Formula & Case & Theory & Remark & Result \\
\hline
hydrogen interstitial defect in amorphous In-Ga-Zn oxide of metal composition In:Ga:Zn = 2:1:1 & 171-atom model no. 3, E$_{F}$ = E$_{CBM}$, chemical potential from ½H$_{2}$ & HISS & a learned potential made the glass; the activation energy is too high, to judge by measurements; the highest saddle's energy is only estimated & lowest formation energy plus long-range migration barrier (charge +1) 0.67 eV \\
monoclinic P21/c Hf$_{0.5}$Zr$_{0.5}$O$_{2}$ with 6.25% cation-site La doping and 1.56% of O sites vacant for charge compensation & film constrained in plane to the (001) net of the polar phase, biaxially strained by 0%, own lowest-energy orientation, alloy modeled by one Hf$_{15}$Zr$_{15}$La$_{2}$O$_{63}$ SQS & HSE06 on r²SCAN+rVV10 geometries & not checked against measurements & energy relative to the polar Pca21 film -27.1 meV per formula unit \\